AsCoNb4(101) surface [P4/mcc], 7.8 Å film by rMS-RPBEl -> WF 3.88 eV